DFT results

[hybrid DFT (HSE06)] cubic PuB12 (plutonium dodecaboride) (No. 225): magnetic moment = 0.4 μ_B/atom
[DFT (LDA)] monoclinic molybdenum vanadium oxide (MoV3O8) (No. 10): magnetic moment = 0.2 μ_B/atom
[HSE03] HfZr2CrC4 (P-1), P-1 order: magnetic moment = 0.3 μ_B/atom
[r²SCAN+SOC] tetragonal Mn-Ga compound MnGa2 (No. 123): magnetic moment = 0.7 μ_B/atom
[hybrid DFT (HSE06)] orthorhombic Ir-Fe compound Ir3Fe (No. 63), +2% biaxial strain parallel to (001): magnetic moment = 0.0 μ_B/atom
[MS-PBEl] Mn3Au11 (C2/m): magnetic moment = 0.9 μ_B/atom
[optB86b-vdW] orthorhombic Hf-Mn-Co-Pt compound HfMnCoPt (No. 47), +1% equibiaxial strain in (001), other strain components zero: magnetic moment = 1.0 μ_B/atom
[LDA+U] rhombohedral rubidium iron fluoride (RbFeF6) (No. 166), spin-parallel state: magnetic moment = 0.4 μ_B/atom
[DFT (PBEsol)] ZrCr2Ge2 (I4/mmm), at 7.5 GPa: magnetic moment = 0.0 μ_B/atom
[hybrid DFT (HSE06)] tetragonal tungsten cobalt nickel germanide (WCoNi2Ge2) (No. 99): magnetic moment = 0.5 μ_B/atom
[DFT (r2SCAN)] Ba2PVN4 (P4mm): magnetic moment = 0.1 μ_B/atom
[rMS-RPBEl] hexagonal Fe-Pt compound Fe3Pt2 (No. 194): magnetic moment = 2.0 μ_B/atom
[DFT (r2SCAN)] orthorhombic Ce-Ni-Mg-Al compound CeNiMg3Al (No. 63): magnetic moment = 0.2 μ_B/atom
[SOGGA11] FeBr4 (I-42m): magnetic moment = 0.8 μ_B/atom
[DFT (r2SCAN)] orthorhombic Fe-Ir-Co compound Fe3Ir3Co8 (No. 65), +3% uniaxial deformation along [010], cell otherwise fixed: magnetic moment = 1.9 μ_B/atom
[PBEsol+SOC] tetragonal Co-Ni-Sn compound Co2NiSn (No. 123): magnetic moment = 0.5 μ_B/atom